First-principles data

Compound; Symmetry; Case; Method; Cell volume per atom [Å^3/atom]
orthorhombic ordered Sn0.25Si0.75O2; Fmm2; -; SevenNet-l3i5 (machine-learned potential); 20.3
rhombohedral indium gallium aluminum sulfide (In2GaAlS6); R3; -; GGA-PBE; 20.3
rhombohedral GaB3N2Sb2; R3m; -; rev-vdW-DF2; 13.9
YbGeP2; P3m1; at 4 GPa; GGA-PBEsol; 19.2